LAK run on CsK2P (Fm-3m) finished: net magnetic moment = 0.00 μB per atom
r2SCAN meta-GGA run on VZnC (C2/m) finished: formation energy = -0.32 eV per atom